- parallel bilayer of MoSi2N4 in AbBcBbA AbBcBbA stacking, under 4 GPa of vertical compressive stress, atomic planes lettered upward, capitals mark anions: DFT (LDA) (remark: not checked against measurements) energy (enthalpy) relative to AbBcBbA BcCaCcB stacking 130.04 meV per unit cell, vertical distance between the nearest atomic planes of adjacent layers 3.133 Å
- parallel bilayer of WSi2N4 in AbBcBbA AbBcBbA stacking, under 4 GPa of vertical compressive stress, atomic planes lettered upward, capitals mark anions: DFT (LDA) (remark: not checked against measurements) energy (enthalpy) relative to AbBcBbA BcCaCcB stacking 132.46 meV per unit cell, vertical distance between the nearest atomic planes of adjacent layers 3.141 Å